- Sr2Ag [C2/m], (110)-oriented surface, thickness t = 12.0 Å: rev-vdW-DF2 density of states N(E) averaged over approximately EF ± 0.2 eV 0.742 states/eV per atom
- Ca2Ni [Pnma], (010) surface, 5.9 Å film: DFT-r2SCAN (remark: doubtful) density of states N(E) averaged over approximately EF ± 0.2 eV 0.557 states/eV per atom
- Cr3Pd2 [I4/mmm], (110) surface, 3.9 Å film: MS-B86bl density of states N(E) averaged over approximately EF ± 0.2 eV 1.023 states/eV per atom
- Gd2AgZn [P4/mmm]: DFT-HSE06 density of states N(E) averaged over approximately EF ± 0.2 eV 0.510 states/eV per atom, spin polarization P close to the Fermi level 10.13 %, highest spin magnetic moment among all atomic sites 7.291 μ_B